We ran RPBE ΔSCF on r2SCAN+rVV10 geometries on a surface Mo atom (bonded to 10 Mo, and to 2 C of the adsorbate; 0.1 Å above the adsorbate-free surface's top heavy atom; one of 3 alike) beside the adsorbed product of the step CoCp2 → Co(C5H5)* + C5H5* on bare Mo(110) (coverage 0.89 per nm²) (remark: its lab check passed, but had no case like this; the product may have lower forms) and found that its core-level Mo 3d5/2 binding energy (from the Fermi level, calibrated to one measured line) is 227.81 eV and its core-level Mo 3d5/2 binding-energy shift (relative to the substrate's own line) is -0.09 eV.
We ran r2SCAN ΔSCF on r2SCAN+rVV10 geometries on a Mo atom (bonded to 5 Cl) of intact adsorbed MoCl5 on bare Si(100), with buckled dimers (p(2×2)) (coverage 0.85 per nm²) (remark: its lab check passed, but had no case like this; may be in another magnetic state; its calibration, in a metal, may not carry over; at best metastable, as a reacted form is lower; less sure, as electrons probably drifted into a level that the hole pulls down; about the mean of a spin-split line; less sure for a transition metal in a compound) and found that its core-level Mo 3d5/2 binding energy (from the vacuum level of the adsorbate-free surface, calibrated to one measured line) is 233.97 eV.
When a Mo atom (in Cl2MoO2; bonded to 2 O and 2 Cl, and to Ge of the surface) of reacted MoO2Cl2 (inserted into a surface Ge-Ge bond) on H-covered Ge(100)-p(2×1) with all dimers doubly occupied (one H per dimer Ge) (adsorbate coverage of 0.78 per nm²) is calculated with HSE06 ΔSCF on r2SCAN+rVV10 geometries (remark: its lab check passed, but had no case like this; its calibration, in a metal, may not carry over; other products may be lower; less sure, as electrons probably drifted into a level that the hole pulls down; less sure for a transition metal in a compound), the core-level Mo 3d5/2 binding energy (from the vacuum level of the adsorbate-free surface, calibrated to one measured line) is 236.13 eV.
When a Mo atom (bonded to 2 O and 2 Cl, and to O of the surface) of intact adsorbed MoO2Cl2 on AlN(0001) with 0.75 ML OH and 0.25 ML H$_{2}$O together capping every top Al atom (adsorbate coverage of 1.00 per nm²) is calculated with r2SCAN ΔSCF on r2SCAN+rVV10 geometries (remark: its lab check passed, but had no case like this; the slab has an unscreened polarization field; the surface is metastable, as it has a lower form; the slab's own field lowers the top's lines by roughly 0.55 eV against the substrate's; its calibration, in a metal, may not carry over; less sure, as electrons probably drifted into a level that the hole pulls down; functionals disagree widely; less sure for a transition metal in a compound), the core-level Mo 3d5/2 binding energy (from the vacuum level of the adsorbate-free surface, calibrated to one measured line) is 237.76 eV.